DFT results

At the r²SCAN+rVV10 level, amorphous Ta59Y22Si19 oxide (remark: a learned potential made the glass) shows a mean Born charge (O) of -2.20 e, a mean Born charge (Si) of 3.73 e, a mean Born charge (Ta) of 5.45 e and a mean Born charge (Y) of 4.04 e.
According to r²SCAN+rVV10, amorphous Ti60Bi40 oxide (remark: a learned potential made the glass) has a mean Born charge (Bi) of 4.55 e, a mean Born charge (O) of -2.72 e and a mean Born charge (Ti) of 5.12 e.
At the r²SCAN+rVV10 level, Te$_{0.49}$S$_{0.23}$Si$_{0.16}$Sb$_{0.12}$ glass (remark: a learned potential made the glass) shows a mean Born charge (S) of -1.75 e, a mean Born charge (Sb) of 2.59 e, a mean Born charge (Si) of 2.54 e and a mean Born charge (Te) of -0.64 e.
According to r²SCAN+rVV10, Si$_{0.6}$Al$_{0.4}$O$_{1.8}$ glass (remark: a learned potential made the glass) has a mean Born charge (Al) of 2.66 e, a mean Born charge (O) of -1.64 e and a mean Born charge (Si) of 3.14 e.
According to r²SCAN+rVV10, amorphous Zn42Sn27Ge18Al13 oxide (remark: a learned potential made the glass) has a mean Born charge (Al) of 2.86 e, a mean Born charge (Ge) of 3.45 e, a mean Born charge (O) of -1.98 e, a mean Born charge (Sn) of 3.96 e and a mean Born charge (Zn) of 2.19 e.
At the r²SCAN+rVV10 level, Al$_{0.73}$La$_{0.16}$Ti$_{0.11}$O$_{1.55}$ glass (remark: a learned potential made the glass) shows a mean Born charge (Al) of 2.84 e, a mean Born charge (La) of 4.01 e, a mean Born charge (O) of -2.05 e and a mean Born charge (Ti) of 4.29 e.
At the r²SCAN+rVV10 level, amorphous ZnGa2O4 (remark: a learned potential made the glass) shows a mean Born charge (Ga) of 2.89 e, a mean Born charge (O) of -1.98 e and a mean Born charge (Zn) of 2.12 e.
According to r²SCAN+rVV10, Se$_{0.54}$S$_{0.3}$Ge$_{0.16}$ glass (remark: a learned potential made the glass) has a mean Born charge (Ge) of 2.38 e, a mean Born charge (S) of -0.75 e and a mean Born charge (Se) of -0.30 e.
According to r²SCAN+rVV10, amorphous Ge21P6Se65S8 (remark: a learned potential made the glass) has a mean Born charge (Ge) of 2.41 e, a mean Born charge (P) of 1.43 e, a mean Born charge (S) of -1.34 e and a mean Born charge (Se) of -0.75 e.
At the r²SCAN+rVV10 level, amorphous Si66Zr22Al12 oxynitride with 66% N (remark: a learned potential made the glass) shows a mean Born charge (Al) of 2.80 e, a mean Born charge (N) of -2.53 e, a mean Born charge (O) of -2.19 e, a mean Born charge (Si) of 3.30 e and a mean Born charge (Zr) of 4.53 e.
At the r²SCAN+rVV10 level, In$_{0.92}$Si$_{0.08}$O$_{1.54}$ glass (remark: a learned potential made the glass) shows a mean Born charge (In) of 3.25 e, a mean Born charge (O) of -2.11 e and a mean Born charge (Si) of 3.23 e.
According to r²SCAN+rVV10, Si$_{0.58}$Al$_{0.33}$Ca$_{0.09}$O$_{1.75}$ glass (remark: a learned potential made the glass) has a mean Born charge (Al) of 2.70 e, a mean Born charge (Ca) of 2.33 e, a mean Born charge (O) of -1.68 e and a mean Born charge (Si) of 3.13 e.
According to r²SCAN+rVV10, Si$_{0.42}$Ti$_{0.32}$Ge$_{0.26}$O$_2$ glass (remark: a learned potential made the glass) has a mean Born charge (Ge) of 3.56 e, a mean Born charge (O) of -1.89 e, a mean Born charge (Si) of 3.59 e and a mean Born charge (Ti) of 4.27 e.
At the r²SCAN+rVV10 level, Se$_{0.38}$Te$_{0.37}$Ge$_{0.25}$ glass (remark: a learned potential made the glass) shows a mean Born charge (Ge) of 2.32 e, a mean Born charge (Se) of -1.41 e and a mean Born charge (Te) of -0.14 e.
At the r²SCAN+rVV10 level, N-Si glass (48 at.% Si, balance N, mass density 2.982 g cm⁻³) (remark: a learned potential made the glass) shows a mean Born charge (N) of -2.69 e and a mean Born charge (Si) of 2.92 e.
At the r²SCAN+rVV10 level, Se$_{0.6}$Sb$_{0.34}$Ge$_{0.06}$ glass (remark: a learned potential made the glass) shows a mean Born charge (Ge) of 2.50 e, a mean Born charge (Sb) of 3.04 e and a mean Born charge (Se) of -1.98 e.
According to r²SCAN+rVV10, amorphous LiTaO3 (remark: a learned potential made the glass) has a mean Born charge (Li) of 1.16 e, a mean Born charge (O) of -2.19 e and a mean Born charge (Ta) of 5.43 e.
At the r²SCAN+rVV10 level, amorphous Si68Ca26Mg6 oxide (remark: a learned potential made the glass) shows a mean Born charge (Ca) of 2.32 e, a mean Born charge (Mg) of 1.98 e, a mean Born charge (O) of -1.70 e and a mean Born charge (Si) of 3.13 e.
At the r²SCAN+rVV10 level, yttrium silicon aluminum oxynitride glass (Si/(Y+Si+Al) = 0.33, Al/(Y+Si+Al) = 0.3, N/(N+O) = 0.15) (remark: a learned potential made the glass) shows a mean Born charge (Al) of 2.71 e, a mean Born charge (N) of -2.31 e, a mean Born charge (O) of -2.03 e, a mean Born charge (Si) of 3.14 e and a mean Born charge (Y) of 3.66 e.
At the r²SCAN+rVV10 level, Ta$_{0.58}$Ge$_{0.31}$Al$_{0.11}$O$_{2.23}$ glass (remark: a learned potential made the glass) shows a mean Born charge (Al) of 3.23 e, a mean Born charge (Ge) of 3.76 e, a mean Born charge (O) of -2.21 e and a mean Born charge (Ta) of 5.90 e.
At the r²SCAN+rVV10 level, Al$_{0.34}$Ge$_{0.31}$Si$_{0.3}$Sr$_{0.05}$O$_{1.78}$ glass (remark: a learned potential made the glass) shows a mean Born charge (Al) of 2.73 e, a mean Born charge (Ge) of 3.28 e, a mean Born charge (O) of -1.70 e, a mean Born charge (Si) of 3.19 e and a mean Born charge (Sr) of 2.45 e.
According to r²SCAN+rVV10, amorphous Ta-doped HfO2 (21 cation % Ta) (remark: a learned potential made the glass) has a mean Born charge (Hf) of 5.07 e, a mean Born charge (O) of -2.49 e and a mean Born charge (Ta) of 6.00 e.
At the r²SCAN+rVV10 level, Hf$_{0.92}$Si$_{0.08}$O$_x$ glass (remark: a learned potential made the glass) shows a mean Born charge (Hf) of 4.96 e, a mean Born charge (O) of -2.42 e and a mean Born charge (Si) of 3.62 e.
According to r²SCAN+rVV10, Hf$_{0.57}$La$_{0.23}$Sr$_{0.11}$Si$_{0.09}$O$_{1.78}$ glass (remark: a learned potential made the glass) has a mean Born charge (Hf) of 4.71 e, a mean Born charge (La) of 4.18 e, a mean Born charge (O) of -2.40 e, a mean Born charge (Si) of 3.32 e and a mean Born charge (Sr) of 2.59 e.